- Mo₅Pd (Cmmm, No. 65): PBEsol density of states within about 0.2 eV of the Fermi level 0.924 states/eV per atom
- Sr₄O₃ (R3̄m, No. 166), under 4 GPa pressure: PBEsol density of states within about 0.2 eV of the Fermi level 0.335 states/eV per atom
- Ag2Au5 (R-3m): AM05 density of states within about 0.2 eV of the Fermi level 0.271 states/eV per atom
- CrB (Cmcm), +1.5% shear strain between [001] and [100]: r²SCAN density of states within about 0.2 eV of the Fermi level 0.604 states/eV per atom, mean Fermi velocity 3.609 10⁵ m/s, energy relative to the unstrained cell 1.721 meV/atom, shear stress 4.478 GPa
- B2 PdAl (Pm3̄m, No. 221), ε_[111] = +0.5%, uniaxial: r²SCAN density of states within about 0.2 eV of the Fermi level 0.299 states/eV per atom, mean Fermi velocity 11.01 10⁵ m/s, energy relative to the unstrained cell 0.261 meV/atom, uniaxial stress, positive in tension 1.185 GPa
- Fe₄Ir (I4/m, No. 87), (100) plane strained biaxially by +1.2%: PBEsol density of states within about 0.2 eV of the Fermi level 0.945 states/eV per atom, spin polarisation near the Fermi level 5.71 %, largest spin moment on one atom 2.461 μB, mean in-plane stress, positive in tension 3.686 GPa
- GdH3 (P63/mmc), -2% biaxial strain in the (0001) plane: PBEsol+SOC density of states within about 0.2 eV of the Fermi level 0.040 states/eV per atom, largest spin moment on one atom 6.754 μB, largest orbital moment on one atom, in size 0.013 μB
- TiGa₂ (Cmmm, No. 65): r²SCAN density of states within about 0.2 eV of the Fermi level 0.381 states/eV per atom
- SnZrMoSe₆ (P3m1, No. 156): MGGAC density of states within about 0.2 eV of the Fermi level 0.236 states/eV per atom
- CoTi₂S₄ (C2/m, No. 12), under 2 GPa pressure: GFN1-xTB (tight binding) (remark: doubtful: it relaxed to a cell whose proportions differ from the given one's by over 8%) density of states within about 0.2 eV of the Fermi level 1.768 states/eV per atom
- Mg2Sc6O (Fm-3m), -1.2% biaxial strain in the (001) plane: AM05 density of states within about 0.2 eV of the Fermi level 1.096 states/eV per atom
- Sn₃S₅Se (P3m1, No. 156): LDA density of states within about 0.2 eV of the Fermi level 0.088 states/eV per atom
- Sn₂GeTe₆ (P3̄m1, No. 164): vdW-DF3-opt1 density of states within about 0.2 eV of the Fermi level 0.587 states/eV per atom
- LaNiAl (P-6m2): LDA density of states within about 0.2 eV of the Fermi level 0.953 states/eV per atom, mean Fermi velocity 3.532 10⁵ m/s
- Pt3Pd2Cu (P-3m1), at 3 GPa: TPSS density of states within about 0.2 eV of the Fermi level 1.483 states/eV per atom
- ScSbS (P4/nmm, No. 129), using the ScAsS cell parameters: r²SCAN (remark: doubtful: the k-mesh, or the interpolation on it, may be too coarse) density of states within about 0.2 eV of the Fermi level 0.076 states/eV per atom